Computed values

At the r2SCAN level, the (0001) face of silicon (Si) in P6_3/mmc (hexagonal-diamond structure, 19.0 Å slab, cut between atomic planes 2.37 Å apart, reconstructed in a cell of 3.83 × 6.63 Å, for the Si atom 0.50 Å below the outermost atom) (remark: may depend on the slab's thickness) shows a q_Bader of -0.34 e and a nearest-neighbor Si-Si distance of 2.277 angstrom.